First-principles data

When Li2GeVO5 [P4/nmm, no. 129] is calculated with r²SCAN+U, the modulus of elasticity in shear is 56.3 GPa, the modulus of elasticity is 143 GPa, the Poisson's coefficient ν is 0.27, the crystal density is 3.78 g/cm3, the bulk modulus of elasticity is 98.1 GPa and the universal anisotropy is 0.56.

When C12H8CuIN4 [P-1, no. 2] is calculated with r²SCAN with spin–orbit coupling, the spin splitting of the valence band is 0.00 meV, the linear spin-splitting coefficient for holes is 0.00 eV Å, the SOC-induced conduction-band spin splitting is 0.00 meV and the CB spin-splitting coefficient α is 0.00 eV Å.

We ran r²SCAN+U shifted to the HSE06 gap on CsCe2Br7 [Pnma] and found that its RI at 589 nm (along a) is 1.74, its n_b(589 nm) is 1.77 and its refractive index along the c axis at 589 nm is 1.77.

We ran r2SCAN on SrSeO4 (strontium selenate) [I4_1/a, no. 88] and found that its formation enthalpy is -1.8 eV/atom. Experimentally, SrSeO4 (P21/c) has a formation enthalpy of -1143 kJ/mol, or -1.974 eV/atom (298 K).

When YNiIn5 [P4/mmm, no. 123] is calculated with r2SCAN, the V/N is 22 Å3/atom.

We ran r2SCAN on potassium chlorate phase II and found that its m_e* (DOS) is 2.0 mₑ, its conduction band effective density of states N_c at 300 K is 7.3e+19 per cm³, its splitting between the lowest and second-lowest conduction bands is 0.00 eV, its effective mass of holes is 2.9 mₑ, its hole DOS mass m_dh is 3.0 mₑ and its effective density of states at the valence band edge at 300 K is 1.3e+20 per cm³.

We ran r²SCAN+rVV10 on C4H9N3O6 [P1, no. 1] and found that its 2p orbital population per C atom (occupied states) is 2.3, its occupied C 2p band centre relative to the VBM is -5.20 eV, its 1s orbital population per H atom (occupied states) is 0.5, its occupied H 1s band centre relative to the VBM is -6.33 eV, its 2p orbital population per O atom (occupied states) is 4.6 and its occupied O 2p band centre relative to the VBM is -3.04 eV.

We ran r2SCAN on 193Ir Mössbauer spectroscopy of SrMg2Ir [Cmcm, no. 63] and found that its Ir Mössbauer shift δ (w.r.t. Ir metal) is 1.48 mm/s.

We ran r2SCAN on HfPd4Au3 [P4/mmm, no. 123] and found that its 11 component of the elastic stiffness tensor in Voigt notation is 233 GPa, its 12 component of the elastic stiffness tensor in Voigt notation is 135 GPa, its 13 component of the elastic stiffness tensor in Voigt notation is 152 GPa, its 33 component of the elastic stiffness tensor in Voigt notation is 222 GPa, its 44 component of the elastic stiffness tensor in Voigt notation is 83.9 GPa and its 66 component of the elastic stiffness tensor in Voigt notation is 64.9 GPa.

When A-site-ordered perovskite CaCu3Fe4O12 [Im-3, no. 204] is calculated with r²SCAN+U, the modulus of elasticity in shear is 95.8 GPa, the modulus of elasticity is 248 GPa, the Poisson's coefficient ν is 0.29, the crystal density is 5.42 g/cm3, the bulk modulus of elasticity is 200 GPa and the universal anisotropy is 0.01.

We ran r²SCAN+rVV10 on Tl4CeSe4 [C2/m, no. 12] and found that its calculated band gap is 0.6 eV.

When Hf4AlSn [I422, no. 97] is calculated with r2SCAN, the Hf 5d contribution to N(E_F) in states per eV per Hf atom is 0.67, the Al 3p contribution to N(E_F) in states per eV per Al atom is 0.24, the Sn 5s contribution to N(E_F) in states per eV per Sn atom is 0.007 and the Sn 5p contribution to N(E_F) in states per eV per Sn atom is 0.12.